DFT results

orthorhombic CdLa2Si2 [No. 71]; HSE06; electronic density of states near the Fermi level (within about 0.2 eV) 0.729 states/eV per atom
cubic CHf2Rh6 [No. 225]; r2SCAN; electronic density of states near the Fermi level (within about 0.2 eV) 0.653 states/eV per atom
rhombohedral Cu3S3TaTe [No. 160]; PET-MAD-S 1.6 (machine-learned potential); Voigt–Reuss–Hill shear modulus 24.51 GPa; VRH Young's modulus 61.08 GPa; elastic stiffness c11 67.03 GPa; elastic stiffness c12 20.39 GPa; elastic stiffness c13 29.51 GPa; elastic stiffness c33 69.05 GPa
YNaSTe [R3m]; M06; calculated E_gap 2.75 eV
trigonal As2CsRbZn2 [No. 164]; PBEsol; electron effective mass 0.04 m₀
orthorhombic C4V3W [No. 38], in the WSi3C4 lattice; HSE06; electronic density of states near the Fermi level (within about 0.2 eV) 0.480 states/eV per atom
rhombohedral B2HfPbSe6 [No. 148]; r2SCAN; atomic volume 25.3 Å3/atom
tetragonal AlCs2F5 [No. 123]; PBEsol; ΔHf -3.27 eV/atom
trigonal Sb2SeY3 [No. 164]; HSE06; calculated E_gap 0.00 eV
BeCdGe2P4 [I-4]; HISS; calculated E_gap 2.10 eV
orthorhombic Nb5Pb [No. 65]; HSE06; bulk modulus K 171 GPa
orthorhombic O3Sr [No. 41]; WC; calculated lowest direct band-gap energy E_dir 2.082 eV
hexagonal AuCuLi2Te2 [No. 187]; MACE-MPA-0 (machine-learned potential); ΔHf -0.43 eV/atom
monoclinic ordered Hf0.5Ti0.5Te2 [No. 10], at p = 1.5 GPa; HSE06+D3(BJ); lowest zone-center optical phonon frequency (negative if imaginary) 79.96 cm⁻¹
cubic Ag3Ga [No. 221]; HSE12; calculated E_gap 0.00 eV
rhombohedral Pb4S2Te3Zn [No. 160]; HSE06; atomic volume 37.9 Å3/atom